First-principles data

According to r2SCAN, a Rh atom occupying a C lattice site in AlCTi2 in P63/mmc has a net Bader charge of rhodium of -2.33 e, an atomic magnetic moment of rhodium of 0 Bohr magnetons, a V_rel of 18.7 Å³, a shortest Rh-Ti interatomic distance of 2.22 Å and a shortest Rh-Al interatomic distance of 2.71 Å.